Simulation summary

PBEsol run on orthorhombic ordered Co2Si0.25Ge0.75 (Imm2, #44), at 8 GPa finished: maximum first-shell bond length around germanium = 2.560 Å, dilatation ΔV/V = -3.104 %
PBE run on monoclinic GeSi2O6 (C2, #5), under uniaxial strain of -1.5% in the [001] direction finished: maximum first-shell bond length around germanium = 1.753 Å, mean transverse normal strain = 0.340 %
rev-vdW-DF2 run on Mn3GeO4 (Cm), +1% uniaxial strain along [010] finished: maximum first-shell bond length around germanium = 1.889 Å, mean transverse normal strain = -0.417 %
PBEsol run on monoclinic IrNiGeSi (Pm, #6), -0.75% isotropic strain within the (001) plane finished: maximum first-shell bond length around germanium = 2.774 Å, out-of-plane strain ε⊥ for the (001) orientation = 0.821 %
PBEsol run on monoclinic ordered Si0.5Ge0.5 (Cm, #8), under uniaxial strain of +1.2% in the [010] direction finished: maximum first-shell bond length around germanium = 2.460 Å, mean transverse normal strain = -0.253 %
PBE run on monoclinic ordered GeS0.5Te0.5 (Cm, #8), under uniaxial strain of -2.4% in the [100] direction (remark: doubtful: the result may have an error that comes from the set-up or the analysis) finished: maximum first-shell bond length around germanium = 3.170 Å
PBEsol run on monoclinic CoGe (C2/m, #12), -1.2% isotropic strain within the (001) plane finished: maximum first-shell bond length around germanium = 2.465 Å, out-of-plane strain ε⊥ for the (001) orientation = 0.826 %
PBEsol run on monoclinic Ge5Si7 (Cm, #8), -1% isotropic strain within the (001) plane finished: maximum first-shell bond length around germanium = 2.447 Å
PBE run on orthorhombic GeHf2O6 (C222, #21), +1% isotropic strain within the (100) plane finished: maximum first-shell bond length around germanium = 1.772 Å, out-of-plane strain ε⊥ for the (100) orientation = -1.383 %
PBEsol run on monoclinic Ge7Si5 (Cm, #8), -1.2% isotropic strain within the (001) plane finished: maximum first-shell bond length around germanium = 2.456 Å, out-of-plane strain ε⊥ for the (001) orientation = 0.778 %
PBEsol run on monoclinic CoNiGeSi (P2_1/m, #11), -3% isotropic strain within the (001) plane finished: maximum first-shell bond length around germanium = 2.621 Å, out-of-plane strain ε⊥ for the (001) orientation = 3.320 %
PBE run on Ta10Ge3Si3 (Fmm2), +0.8% uniaxial strain along [100] finished: maximum first-shell bond length around germanium = 2.719 Å, mean transverse normal strain = -0.230 %
PBEsol run on SnGeSc2Sb2S8 (C222) finished: maximum first-shell bond length around germanium = 2.813 Å
PBEsol run on monoclinic ordered PdNiGe0.5Si1.5 (Pm, #6), -1% isotropic strain within the (001) plane finished: maximum first-shell bond length around germanium = 2.529 Å, out-of-plane strain ε⊥ for the (001) orientation = 1.114 %
rev-vdW-DF2 run on monoclinic ordered GeS0.125Se0.5Te0.375 (Pm, #6), under uniaxial strain of +4.5% in the [010] direction finished: maximum first-shell bond length around germanium = 3.086 Å, mean transverse normal strain = -1.518 %
PBE run on monoclinic GeSi2N4 (Pm, #6), -1.5% isotropic strain within the (100) plane finished: maximum first-shell bond length around germanium = 1.858 Å, out-of-plane strain ε⊥ for the (100) orientation = 1.116 %
PBE run on monoclinic ordered NiSi0.25Ge0.75 (Pm, #6), -1% isotropic strain within the (001) plane finished: maximum first-shell bond length around germanium = 2.812 Å, out-of-plane strain ε⊥ for the (001) orientation = 0.989 %
r2SCAN run on monoclinic Ge3C (C2/m, #12), +2% isotropic strain within the (010) plane finished: maximum first-shell bond length around germanium = 2.180 Å, out-of-plane strain ε⊥ for the (010) orientation = -0.693 %
PBEsol run on orthorhombic PdNiGe2 (Pmc2_1, #26), under uniaxial strain of -1.5% in the [010] direction finished: maximum first-shell bond length around germanium = 2.884 Å, mean transverse normal strain = 0.571 %
PBEsol run on triclinic SnGeSi4 (P-1, #2) finished: maximum first-shell bond length around germanium = 2.635 Å
r2SCAN run on Pt8Ge3Si5 (Pm), +2% uniaxial strain along [100] finished: maximum first-shell bond length around germanium = 2.962 Å, mean transverse normal strain = -0.698 %
PBEsol run on LaPt2GeSn (Pmm2), -1.5% uniaxial strain along [001] finished: maximum first-shell bond length around germanium = 2.605 Å
PBE run on monoclinic ordered Ge0.3Si0.7 (Cm, #8), -2% isotropic strain within the (100) plane finished: maximum first-shell bond length around germanium = 2.436 Å, out-of-plane strain ε⊥ for the (100) orientation = 1.047 %
r2SCAN run on monoclinic ordered GeS0.375Se0.625 (C2/m, #12), at 1.5 GPa finished: maximum first-shell bond length around germanium = 2.786 Å, dilatation ΔV/V = -2.243 %
PBE run on monoclinic PdPt3Ge4 (Pm, #6), +1.5% isotropic strain within the (010) plane finished: maximum first-shell bond length around germanium = 2.720 Å, out-of-plane strain ε⊥ for the (010) orientation = -1.840 %
PBE run on orthorhombic W3GeSi5 (Imm2, #44), +0.8% isotropic strain within the (001) plane finished: maximum first-shell bond length around germanium = 2.705 Å, out-of-plane strain ε⊥ for the (001) orientation = -0.275 %
PBE+D3(BJ) run on monoclinic ordered Sn0.5Ge0.5Se2 (P2/m, #10), under uniaxial strain of -1% in the [001] direction finished: maximum first-shell bond length around germanium = 2.603 Å, mean transverse normal strain = 0.353 %
PBE run on monoclinic ordered Zr0.5Ti0.5Ge2O6 (C2, #5) finished: maximum first-shell bond length around germanium = 1.805 Å
PBE run on orthorhombic HfSi5C4Ge2 (Pmm2, #25), +1.6% isotropic strain within the (100) plane finished: maximum first-shell bond length around germanium = 2.437 Å, out-of-plane strain ε⊥ for the (100) orientation = -0.991 %
r2SCAN+D3(BJ) run on monoclinic GeBr4 (P2_1/c, #14), +3% isotropic strain within the (001) plane finished: maximum first-shell bond length around germanium = 2.285 Å, out-of-plane strain ε⊥ for the (001) orientation = -1.576 %
r2SCAN run on monoclinic Sn3PbGe4Si4 (Cm, #8), under uniaxial strain of +1% in the [010] direction finished: maximum first-shell bond length around germanium = 2.663 Å, mean transverse normal strain = -0.206 %
rev-vdW-DF2 run on Ge4SSe3 (Pm), -1.6% biaxial strain in the (001) plane finished: maximum first-shell bond length around germanium = 2.609 Å, out-of-plane strain ε⊥ for the (001) orientation = 0.540 %